Computed values

Calculations on the reaction O(surface) + 2 HF(g) → 2 F(surface) + H2O(g) on surface obtained from fluorinated wurtzite ZnO(0001) (bridging F density 5.6 nm⁻²) by substituting 2 F per O at a density of 5.5 O nm⁻² (periodic surface cell, 1.08 nm² in area) with rev-vdW-DF2//r2SCAN+rVV10 (remark: not checked against measurements; the polar slab has an unscreened field) yield a mean reaction energy (from zero up to this coverage) of -1.46 eV and a mean reaction energy (from 3.7 per nm² up to this coverage) of -1.46 eV.
With r2SCAN on HSE06 geometries, we obtain for a Cr dopant on an Al site (CrAl) in α-Al<sub>2</sub>O<sub>3</sub> (charge 0, spin 3/2, about C3 symmetry, nucleus: O with 3 Al at 1.85 to 1.99 Å and 1 Cr at 1.99 Å, 1.99 Å from the atom with the most spin, mean of 3 alike) a quadrupole coupling eQVzz/h of ¹⁷O of 2.35 MHz and a net spin on the atom (in its Voronoi cell) of 0.019 electrons.
With B2GP-PLYP-D3(BJ)//ωB97X-D3(BJ), we obtain for the gas-phase electron-impact dissociative ionization RuCl3(OH) + e⁻ → Cl⁺ + RuCl2(OH) + 2e⁻ (remark: not checked against measurements; a ground state's spin is unsure) a thermochemical threshold energy at 0 K of 15.60 eV.
With r2SCAN on HSE06 geometries, we obtain for the complex formed by the O vacancy and a Ti dopant on a Hf site (VO–TiHf) in baddeleyite-type HfO<sub>2</sub> (charge +1, spin 1/2, on the O site with 3 Hf at a mean 2.08 Å, about C1 symmetry, nucleus: O with 1 Ti at 1.96 Å and 2 Hf at 2.09 to 2.15 Å, 1.96 Å from the atom with the most spin) (remark: in a test radical the isotropic part was over 25% off the all-electron value) an isotropic ¹⁷O hyperfine coupling a of 5.11 MHz and an axial ¹⁷O hyperfine coupling b (A∥ = a + 2b) of -1.89 MHz.
With r2SCAN+rVV10, we obtain for the reaction Hf(NMe2)4 → Hf(NMe2)3* + NMe2* (dissociative adsorption) on bare β-Si3N4(0001) (1.50 nm² cell) (remark: not checked against measurements; other bonds change too) a reaction energy (from the separated reactants to the product) of -6.03 eV.
Calculations on orthorhombic Pca2₁ Hf<sub>0.5</sub>Zr<sub>0.5</sub>O<sub>2</sub> ((001) film, in-plane biaxial strain -3%, a single quasi-random Hf<sub>16</sub>Zr<sub>16</sub>O<sub>64</sub> configuration, best (lowest) unconstrained path found for reversing P in 32 f.u.) with r2SCAN+rVV10 (remark: not checked against measurements; the path passes a structure below both polar states) yield a switching barrier of 26.4 meV per formula unit.
With transition-state theory with Eckart tunneling on PBE0-D3(BJ)//ωB97X-D3(BJ), we obtain for the protonolysis reaction Zn(C<sub>2</sub>H<sub>5</sub>)<sub>2</sub> + CH<sub>3</sub>CH(CH<sub>3</sub>)OH → Zn(CH<sub>3</sub>CH(CH<sub>3</sub>)O)(C<sub>2</sub>H<sub>5</sub>) + C<sub>2</sub>H<sub>6</sub> in the gas phase (remark: the same calculation in ωB97M-V missed its lab check on rates) a log10 of the rate constant in cm³ molecule⁻¹ s⁻¹ (100 °C, high-pressure limit) of -22.4, a log10 of the rate constant in cm³ molecule⁻¹ s⁻¹ (200 °C, high-pressure limit) of -21.1, a log10 of the rate constant in cm³ molecule⁻¹ s⁻¹ (300 °C, high-pressure limit) of -20.2 and a log10 of the rate constant in cm³ molecule⁻¹ s⁻¹ (400 °C, high-pressure limit) of -19.6.
With RPBE on rescaled PBEsol geometries, we obtain for a freestanding 4.98 nm (111) film of Pt in Fm-3m (at 300 K, for charge transport in the [10-1] direction in a slab of 22 atomic planes) (remark: not checked against measurements) a ballistic conductance per width (Fermi level shifted by -0.2 eV) of 118 G₀/nm, a ballistic conductance per width (Fermi level shifted by -0.1 eV) of 122 G₀/nm, a ballistic conductance per width (Fermi level shifted by +0.1 eV) of 96.0 G₀/nm and a ballistic conductance per width (Fermi level shifted by +0.2 eV) of 80.0 G₀/nm.
With HSE06 (relaxed in HSE06), we obtain for F_O in a-InGaZnO<sub>4</sub> (cooling rate 3 K/ps) (O site originally coordinated by two Ga at 1.84 and 1.86 Å and one In at 2.20 Å) (remark: a learned potential made the glass; not checked against measurements; one site in one model) a reaction energy of filling the O vacancy (negative if favourable) (from ½F2, charge 0 when empty and +1 when filled, Fermi level at the conduction band minimum) of -4.07 eV and a reaction energy of filling the O vacancy (negative if favourable) (from ½F2, charge +2 when empty and +1 when filled, Fermi level at the conduction band minimum) of -5.95 eV.
With HSE06, we obtain for Se-site Y in free-standing 2H-MoSe<sub>2</sub> single layer (remark: a lower bound, as the guest's own compounds aren't counted; not checked against measurements) a formation energy when neutral (Mo-rich, with Y from hcp Y) of 0.14 eV and a formation energy when neutral (Se-rich, with Y from hcp Y) of 1.29 eV.
Calculations on Zr on Al's site in zinc-blende AlP in F-43m (charge +1) with r2SCAN yield a displacement of Zr from the lattice site of 0.01 Å.
Calculations on BH<sub>3</sub>(ads) → BH<sub>2</sub>(ads) + H(ads) on the Mo(111) surface with rev-vdW-DF2 (remark: this method missed its lab check) yield an activation barrier from the adsorbed reactant of 0.27 eV and an energy of the transition state relative to the gas-phase reactant of -2.57 eV.
Calculations on Be-substituted wurtzite AlN, 6.25% on cation sites, with 2.08% of N sites vacant to compensate (fully relaxed, single Al<sub>45</sub>Be<sub>3</sub>N<sub>47</sub> SQS, single domain) with LDA (remark: not checked against measurements) yield a piezoelectric constant e33 of 1.67 C/m², a piezoelectric constant e31 of -0.61 C/m², a piezoelectric constant e15 of -0.33 C/m² and a piezoelectric constant e31,f of a clamped film of -1.14 C/m².
Calculations on the reaction Hf(hfac)2* + F* + Hhfac(g) → Hf(hfac)3* + HF(g) at a top Hf atom (originally bonded to 6 F) on amorphous HfF<sub>4</sub> (a-HfF<sub>4</sub>) (periodic surface cell, 1.39 nm² in area) with ωB97M-V//r2SCAN+rVV10 (remark: not checked against measurements; a state may be metastable; crowded by its periodic images; includes a rearrangement of the surface; one site of one small amorphous model) yield a reaction energy of the ligand's uptake of 0.75 eV.
With r2SCAN+rVV10, we obtain for the band of the bend of CH bonded to two C and Ru (the 6th highest in wavenumber of 7 such; 2 modes per cell) at the reacting site after the step aniline → NHPh* + H* (aniline dissociates at a bond to H) on bare Ru(0001) (1.0 nm² cell) (remark: such values missed their lab check in r2SCAN+rVV10; the product may have lower forms) a harmonic wavenumber (intensity-weighted mean) of 880 cm-1 and a harmonic wavenumber with D in place of H of 692 cm-1.
Calculations on the etch step (*Si)2(*SiF)SiF + HCl(g) → (*Si)2SiClF + *SiHF (HCl breaking the Si-Si dimer bond) on Si(100)-(2×1):F with one F per dimer atom (simulation box with 1.18 nm² in-plane area) with r2SCAN+rVV10 yield a zero-point correction to the activation barrier (from the adsorbed state) of -0.05 eV, a zero-point correction to the transition-state energy (relative to the separated reactants) of -0.02 eV, a zero-point correction to the adsorption energy before reaction of 0.04 eV and a zero-point correction to the reaction energy (from the separated reactants to the product) of 0.07 eV.
Calculations on an O atom (bonded to 4 Zn; 2.87 Å from the defect) (the lower in coupling of 2 such) at an O vacancy holding two H (charge +2; as one H on metal and a hydroxyl; the missing O was bonded to 2 Ga and 1 Zn; nearest metals Ga at 1.4 Å, Zn at 1.9 Å, Ga at 2.3 Å, Zn at 3.6 Å and Zn at 3.6 Å) in amorphous Ga-Zn-O with Ga:Zn = 1:5 with HSE06 on r2SCAN geometries (remark: such values missed their lab check; a learned potential made the glass; includes a lasting rearrangement of the glass; the sign means little, as η is near 1) yield a quadrupole coupling C_Q of ¹⁷O of -1.85 MHz.
With PBEsol + Boltzmann transport with electron-phonon scattering, we obtain for L12 Ag<sub>3</sub>In (remark: the same calculation in r2SCAN missed its lab check on Hall coefficients for a constant mean free path; may not be converged) an ordinary weak-field Hall coefficient at 295 K (negative if electron-like) of -0.099 ×10⁻¹⁰ m³/C and a phonon-limited Hall mobility at 295 K of 2.0 cm²/(V s).
Calculations on the gas-phase dissociation SiHMe2 → SiMe2 + H with PBE0-D3(BJ)//ωB97X-D3(BJ) (remark: not checked against measurements) yield a bond dissociation energy at 0 K of 2.89 eV.
With r2SCAN, we obtain for the N interstitial (N<sub>i</sub>) in alpha-quartz O<sub>2</sub>Si in P3<sub>2</sub>21 (total magnetization (μB): 1 for q = -2, 0 for q = -3, metastable minimum for q = -3) (remark: one charge is never the lowest (negative U); an unsure charge correction; this method missed its lab check) a transition level above valence band (-2/-3) of 5.95 eV and a transition level below conduction band (-2/-3) of 0.66 eV.
With r2SCAN+rVV10, we obtain for the etch reaction Ir(s) + Hhfac(g) → Ir(hfac)(g) + 0.5 H2(g) of bulk Ir in Fm-3m an overall reaction energy per atom removed of 5.63 eV.
Calculations on the Si-N cleavage reaction in silicon nitride wet etching by aqueous OH⁻ (model cluster Si(NH<sub>2</sub>)<sub>2</sub>(OH)-NHSiH<sub>3</sub>) (no further explicit waters, etchant at 1 mol/L, associative path) with LC-ωPBE-D3(BJ)/SMD//B3LYP-D4 (remark: this method missed its lab check; with so few waters the separated reactants lie too high, so the etchant seems too reactive; ωB97M-V's Si-N barriers are far below those from measured etch rates) yield a Gibbs energy barrier at 25 °C (largest rise from the reactants or any minimum reached first) of 77.6 kJ/mol and a log10 of the Eyring rate per bond in s⁻¹ (25 °C, 1 mol/L of etchant) of -0.8.
Calculations on an isolated neutral Y–Pb atom pair (lowest state found, classical two-body scattering using the repulsive portion of V(R), COM collision energy) with scalar-relativistic LDA (remark: not checked against measurements) yield a momentum-transfer cross section (at 100 eV) of 5.72 Å², a momentum-transfer cross section (at 300 eV) of 3.62 Å², a momentum-transfer cross section (at 1000 eV) of 2.05 Å² and a momentum-transfer cross section (at 3000 eV) of 1.13 Å².
Calculations on the gas-phase reaction Ge(OiPr)2 → Ge(OH)(OiPr) + propene with ωB97M-V//PBE0-D3(BJ) (remark: not checked against measurements) yield an activation enthalpy at 298 K (one step) of 253.9 kJ/mol, a Gibbs energy of activation at 298 K and 1 bar (one step) of 252 kJ/mol, a Gibbs energy of activation at 500 K and 1 bar (one step) of 251 kJ/mol and a Gibbs energy of activation at 700 K and 1 bar (one step) of 250 kJ/mol.